When a neutral tellurium monovacancy (V(Te)) in UGeTe (I4/mmm) (30-site supercell) is calculated with PBEsol, the mean outward displacement of first-shell atoms from the defect site is -0.012 Å and the maximum displacement of a host atom from its unrelaxed position is 0.136 Å.
We ran r²SCAN+D3(BJ) on a neutral chlorine monovacancy (V(Cl)) (site 1 of 3) in TiCl3 (C2/c) (32-site supercell) and found that its mean outward displacement of first-shell atoms from the defect site is 0.198 Å and its maximum displacement of a host atom from its unrelaxed position is 0.252 Å.
We ran r²SCAN on a neutral gallium-on-zinc antisite (Ga(Zn)) in GaZnTi (P-6m2) (36-site supercell) and found that its mean outward displacement of first-shell atoms from the defect site is 0.038 Å and its maximum displacement of a host atom from its unrelaxed position is 0.049 Å.
When a neutral S vacancy in La2Nb2O5S2 (I4/mmm) (33-atom cell) is calculated with r²SCAN, the mean outward displacement of first-shell atoms from the defect site is -0.012 Å and the maximum displacement of a host atom from its unrelaxed position is 0.214 Å.
When a neutral Zn vacancy in Zr3PdZn2 (P4/mmm) (24-atom cell) is calculated with r²SCAN, the mean outward displacement of first-shell atoms from the defect site is -0.065 Å and the maximum displacement of a host atom from its unrelaxed position is 0.071 Å.
When a neutral chlorine monovacancy (V(Cl)) (site 2 of 3) in Mo2TlO2Cl7 (Pmmn) (24-site supercell) is calculated with r²SCAN+rVV10, the mean outward displacement of first-shell atoms from the defect site is 0.051 Å and the maximum displacement of a host atom from its unrelaxed position is 2.658 Å.
We ran r²SCAN on a neutral Zn-on-Ti antisite (site 3 of 3) in Ti5Ru4Zn (P4/mmm) (40-atom cell) and found that its mean outward displacement of first-shell atoms from the defect site is -0.018 Å and its maximum displacement of a host atom from its unrelaxed position is 0.088 Å.
When a neutral palladium-on-indium antisite (Pd(In)) (next to 12 Pd) in In3Pd7 (C2/m) (30-site supercell) is calculated with r²SCAN, the mean outward displacement of first-shell atoms from the defect site is -0.011 Å and the maximum displacement of a host atom from its unrelaxed position is 0.025 Å.